* Si, Te_Si–Se_Si, charge +2, atom: Te with 3 Si at 2.58 Å, part of the defect: HSE06 ΔSCF on r2SCAN geometries (remark: such values missed their lab check, which had only other elements; one k-point can split like atoms by about 0.3 eV) Te 3d binding energy minus that of tellurium substituting for silicon in charge state +2 -0.79 eV
* zinc-blende CdTe in F-43m, vacancy of Te, charge 0, atom: Te with 4 Cd at 2.81 to 2.99 Å, 4.5 Å from the defect: r2SCAN ΔSCF (remark: such values missed their lab check, which had only other elements) Te 3d core-level shift relative to the perfect crystal -0.23 eV, initial-state contribution to the Te 3d core-level shift relative to the perfect crystal -0.19 eV, final-state contribution to the Te 3d core-level shift relative to the perfect crystal -0.04 eV